First-principles data

According to DFT-LDA, neutral Oᵢ in SnGe₄SSe₄ [Cm, No. 8] (30-atom cell, chemical potentials of the pure elements) (remark: doubtful: it includes the strain energy of another functional's geometry) has a defect formation energy of -1.23 eV.
At the HSE06 hybrid DFT level, neutral Vac_Sc (site 1 of 5) in MgSc₁₄Hf [P4/mmm, No. 123] (32-atom cell, chemical potentials of the pure elements) (remark: doubtful: it includes the strain energy of another functional's geometry) shows a defect formation energy of 1.71 eV.
According to DFT-LDA, neutral Heᵢ in LiVF₆ [C2/m, No. 12] (32-atom cell, chemical potentials of the pure elements) (remark: doubtful: it includes the strain energy of another functional's geometry) has a defect formation energy of 0.01 eV.
According to MS1, neutral Vac_Hf (site 1 of 2) in Hf₂ZrNbN₄ [Pmm2, No. 25] (32-atom cell, chemical potentials of the pure elements) (remark: doubtful: it includes the strain energy of another functional's geometry) has a defect formation energy of 2.05 eV.
At the r2SCAN meta-GGA level, neutral Vac_Cu (next to 6 Al and 6 Cu) in Pt₂Cu₃Al₂ [R3m, No. 160] (28-atom cell, chemical potentials of the pure elements) shows a defect formation energy of 1.08 eV.
According to optB88-vdW, neutral Pbᵢ in Pb₄CdS₅ [Immm, No. 71] (30-atom cell, chemical potentials of the pure elements) (remark: doubtful: it includes the strain energy of another functional's geometry) has a defect formation energy of 2.84 eV.
According to PET-OMat-S (machine-learned potential), a neutral Al-on-Cu antisite (site 2 of 2) in TiCu6Al6 [C2/m] (26-atom cell, from the pure elements) has a defect formation energy of 0.43 eV.
At the HSE06 hybrid DFT level, neutral Vac_Te (next to 4 Sc) in SrSc₂Te₄ [P2₁/m, No. 11] (28-atom cell, chemical potentials of the pure elements) (remark: doubtful: it includes the strain energy of another functional's geometry) shows a defect formation energy of 3.86 eV.
According to DFT (PBEsol), neutral Se_Bi in Cu₂BiInSe₄ [I-42m, No. 121] (32-atom cell, chemical potentials of the pure elements) has a defect formation energy of 1.39 eV.
According to r2SCAN meta-GGA, neutral Vac_Te (site 5 of 7) in Cd₂Hg₂Zn₃Te₇ [Cm, No. 8] (42-atom cell, chemical potentials of the pure elements) has a defect formation energy of 1.72 eV.
According to HSE06 hybrid DFT, neutral Taᵢ in Ti₃Ta₄NbC₄ [P3m1, No. 156] (48-atom cell, chemical potentials of the pure elements) (remark: doubtful: it includes the strain energy of another functional's geometry) has a defect formation energy of 4.41 eV.
According to optPBE-vdW, neutral Vac_Al in BaZnAlSi₂ [I-4m2, No. 119] (25-atom cell, chemical potentials of the pure elements) (remark: doubtful: it includes the strain energy of another functional's geometry) has a defect formation energy of -0.22 eV.
At the DFT (PBEsol) level, neutral Vac_Ti in TiFeSi [P-62m, No. 189] (27-atom cell, chemical potentials of the pure elements) shows a defect formation energy of 2.97 eV.
At the DFT-LDA level, neutral Vac_Bi in Ca₂BiO₄ [Fd-3m, No. 227] (56-atom cell, chemical potentials of the pure elements) (remark: doubtful: it includes the strain energy of another functional's geometry) shows a defect formation energy of 6.20 eV.
According to HSE06 hybrid DFT, neutral Al_B in GaAlBN₃ [Cc, No. 9] (36-atom cell, chemical potentials of the pure elements) has a defect formation energy of -0.76 eV.
According to TM, neutral Vac_O (next to 2 Si) in HfGeSi₂O₈ [Immm, No. 71] (36-atom cell, chemical potentials of the pure elements) (remark: doubtful: it includes the strain energy of another functional's geometry) has a defect formation energy of 6.18 eV.
At the DFT-LDA level, neutral Te_Cd (site 3 of 3) in Cd₅ZnSe₅Te [P3, No. 143] (36-atom cell, chemical potentials of the pure elements) (remark: doubtful: it includes the strain energy of another functional's geometry) shows a defect formation energy of 2.32 eV.
At the r2SCAN meta-GGA level, a neutral O interstitial in Mg2FeO4 [Fddd] (28-atom cell, from the pure elements) shows a defect formation energy of 1.68 eV.
At the PET-OMat-S (machine-learned potential) level, neutral Vac_In (next to 4 P) in In₂NP [Pmm2, No. 25] (24-atom cell, chemical potentials of the pure elements) shows a defect formation energy of 1.79 eV.
At the DFT (PBEsol) level, neutral Vac_Cs (site 1 of 3) in Cs₃RbTe₂ [P-4m2, No. 115] (24-atom cell, chemical potentials of the pure elements) shows a defect formation energy of 2.58 eV.
According to HSE06 hybrid DFT, neutral Vac_P (site 1 of 2) in In₅N₃P₂ [R3m, No. 160] (30-atom cell, chemical potentials of the pure elements) (remark: doubtful: it includes the strain energy of another functional's geometry) has a defect formation energy of 0.75 eV.
According to MACE-MPA-0 (machine-learned potential), neutral S_Se in Pb₄S₂SeTe [C2, No. 5] (32-atom cell, chemical potentials of the pure elements) has a defect formation energy of 0.18 eV.
According to HSE06 hybrid DFT, neutral Vac_P (site 2 of 6) in In₄GaAlP₆ [P3m1, No. 156] (48-atom cell, chemical potentials of the pure elements) (remark: doubtful: it includes the strain energy of another functional's geometry) has a defect formation energy of 2.71 eV.
At the PET-MAD-S 1.6 (machine-learned potential) level, neutral Frᵢ in FrAgS [Cmcm, No. 63] (24-atom cell, chemical potentials of the pure elements) (remark: doubtful: it relaxed to a cell whose proportions differ from the given one's by over 8%) shows a defect formation energy of 1.56 eV.
At the HSE06 hybrid DFT level, neutral Vac_Y (site 1 of 3) in Y₅PdAl₄ [P4/mmm, No. 123] (40-atom cell, chemical potentials of the pure elements) (remark: doubtful: it includes the strain energy of another functional's geometry) shows a defect formation energy of 1.61 eV.
According to SevenNet-l3i5 (machine-learned potential), neutral Mgᵢ in Mg₂Cd₃S₄Te [R3m, No. 160] (40-atom cell, chemical potentials of the pure elements) has a defect formation energy of 0.21 eV.
According to r2SCAN meta-GGA, neutral Hᵢ in Ag₂TeS [Cmc2₁, No. 36] (32-atom cell, chemical potentials of the pure elements) has a defect formation energy of 0.33 eV.
At the SevenNet-0+D3(BJ) (machine-learned potential) level, neutral Li_Nb in Li₂BaNb₂O₇ [I4/mmm, No. 139] (24-atom cell, chemical potentials of the pure elements) shows a defect formation energy of 10.59 eV.
According to r2SCAN meta-GGA, a neutral Ti-on-Al antisite in Ti2FePt2CuAl2 [P-4m2] (32-atom cell, from the pure elements) has a defect formation energy of 0.94 eV.
At the r2SCAN meta-GGA level, neutral Srᵢ in SrMnTeO₆ [P312, No. 149] (27-atom cell, chemical potentials of the pure elements) shows a defect formation energy of -2.35 eV.
According to mBEEF, a neutral Zn interstitial in Mg3Cd3Zn2S8 [P-4] (32-atom cell, from the pure elements) (remark: doubtful: it includes the strain energy of another functional's geometry) has a defect formation energy of 3.14 eV.
According to r2SCAN meta-GGA, neutral Vac_Sc in Mg₂Sc₆C [Fm-3m, No. 225] (36-atom cell, chemical potentials of the pure elements) has a defect formation energy of 2.44 eV.